Calculated properties

formula & symmetry & functional & result \\
\hline
tetragonal Ce$_{2}$Ba$_{3}$O$_{5}$Cl$_{2}$ & I4/mmm & r²SCAN+U & electron mass (in the ab plane) 0.62 m_e; electron mass (along c) 12 m_e \\
orthorhombic PtRhMg$_{4}$La$_{2}$ & Amm2 & r2SCAN & mean Bader basin volume (La) 26.2 Å³; mean Bader basin volume (Mg) 12.1 Å³; mean Bader basin volume (Rh) 42.5 Å³; mean Bader basin volume (Pt) 42.6 Å³ \\
C14H15N5O6 & Pc & r²SCAN+rVV10 & electron mass (along b) 2.3 m_e; electron mass (along c) 3.2 m_e \\
tetragonal AuYO & P4/nmm & HSE06 & theoretical band gap with spin-orbit coupling 0.00 eV \\
triclinic NiBa$_{2}$Te$_{4}$O$_{10}$Cl$_{2}$ & P-1 & r²SCAN+U & distance to the next valence band of its spin 0.13 eV \\
tetragonal SnScLa$_{2}$O & P4/mmm & r2SCAN & electrons per atom (filled shells, Sn 5s) 1.3; band centre from the Fermi level (filled shells, Sn 5s) -7.36 eV; electrons per atom (filled shells, Sn 5p) 2.8; band centre from the Fermi level (filled shells, Sn 5p) -2.17 eV; electrons per atom (filled shells, O 2p) 4.8; band centre from the Fermi level (filled shells, O 2p) -5.83 eV \\
monoclinic OsCa$_{2}$K$_{3}$O$_{6}$ & C2/m & HSE06 & theoretical least direct gap 3.00 eV \\
orthorhombic Ga$_{2}$InPd$_{8}$ & Immm & r2SCAN & quadrupole coupling size (Ga) 9.77 MHz; highest NQR line (Ga) 5.46 MHz \\